Calculated properties

ZnAs in Pbca
functional: a search for other structures (HSE06, from learned potentials' guesses)
energy of the lowest-lying other polymorph found by crystal structure prediction with respect to the given structure: 0.0 meV per atom

orthorhombic Pb6Lu2O9 in Cccm
functional: a search for other structures (r²SCAN, from learned potentials' guesses)
energy of the lowest-lying other polymorph found by crystal structure prediction with respect to the given structure: 15 meV per atom

Pb2Lu2O5 in P-4m2
functional: a search for other structures (r²SCAN, from learned potentials' guesses)
energy of the lowest-lying other polymorph found by crystal structure prediction with respect to the given structure: -76 meV per atom

triclinic CdSnP8 in P-1
functional: a search for other structures (r²SCANh, from learned potentials' guesses)
energy of the lowest-lying other polymorph found by crystal structure prediction with respect to the given structure: -43 meV per atom

tetragonal Pb4Lu2O7 in P-42m
functional: a search for other structures (r²SCAN, from learned potentials' guesses)
energy of the lowest-lying other polymorph found by crystal structure prediction with respect to the given structure: -71 meV per atom